Simulation summary

DFT-r2SCAN gives fcc Cu a density of 9.127 g/cm³, a mean distance to the nearest neighbour of 2.538 Å, a lattice constant a of 3.589 Å and a mean distance from the Cu site to its 12 nearest neighbours of 2.538 Å. In the lab, Cu (Fm-3m) shows a density of 8.94 g/cm³ (ccp, 293 K) and a = 3.6 Å (fcc, 293 K).